Computed values

Task: estimate the LDA result for H4Hg2P2BrCl (Pmm2).
Answer: theoretical Eg (direct) 2.582 eV

Q: What does HSE give for Sr2MoCdO6 (Fm-3m)?
A: The theoretical Eg (direct) is 3.733 eV.

Task: estimate the mBJ result for triclinic C2H8Cl2N4Se2Zn (P-1).
Answer: theoretical Eg (direct) 4.707 eV

Q: What does DD-r2SCANH give for Yb2CN2Cl2 (C2/m) (remark: 4f levels left out)?
A: The theoretical Eg (direct) is 7.472 eV.